Computed values

Cd3Zn5Br16 (cadmium zinc bromide) (space group C2, monoclinic), (100) face
functional: r2SCAN+rVV10
E_vac − E_VBM: 6.83 eV